Computed values

1. zincblende Ge₀.₅Si₀.₅, W atom occupying a Ge lattice site, ordered model, charge -2: PBEsol (remark: from a small supercell, whose images affect the defect strongly) onsite force constant Φii of the tungsten atom along any direction 20.9 eV/Å²